At the r2SCAN on r2SCAN+rVV10 geometries level, w-Ga0.833B0.167N with a 180° domain wall on (10-10) (IDB*-type inversion domain wall (zigzag), one random occupation of a 216-site cell) (remark: not checked against measurements) shows a domain wall formation energy (DWE) of 334 mJ/m² and a mean barrier for sideways motion of the flat domain wall by one step of 542 mJ/m².